Task: estimate the TASK on r2SCAN geometries result for ZnSe (F-43m) with In replacing 3.12% of the Zn atoms (6.9×10²⁰ cm⁻³) (periodic array of neutral dopants, at the undoped r2SCAN lattice, no spin-orbit coupling) (remark: not checked against measurements; its carriers are neither clearly free nor bound).
Answer: dopant-induced VB edge shift (host-core reference) -0.005 eV, fraction of spectral weight preserved at the valence band edge 99 %, In share of the VB edge 0.4 % and VBM spin splitting (minority − majority) 0.013 eV